Calculated properties

At the GFN1-xTB (tight binding) level, In5As4P (space group Imm2) shows a transverse speed of sound in a polycrystal of 1.706 km/s and an elastic Debye temperature of 189.2 K.

At the r2SCAN meta-GGA level, Pb3GeS4 (space group Amm2) shows a volume of 25.0 Å³ per atom.

According to DFT-LDA, BiAsTe3 (space group P21/m) has a mean electron mass of 0.16 electron masses.

According to r2SCAN meta-GGA, Ba3La4S9 (space group R3) (remark: doubtful) has a hole mass (harmonic mean over directions) of 1.199 m_e.